At the LAK on r2SCAN geometries level, an O atom (bonded to 2 Ga; to 1 In and 2 Ga without the defect; 2.47 Å from the defect) at an O vacancy (charge 0; the missing O was bonded to 1 In and 2 Ga; nearest metals Ga at 2.0 Å, In at 2.0 Å, Ga at 2.7 Å, Ga at 3.2 Å and In at 3.5 Å) in a-InGaO (In:Ga = 3:1) (remark: such values missed their lab check; a learned potential made the glass) shows a quadrupole coupling C_Q of ¹⁷O of -4.30 MHz.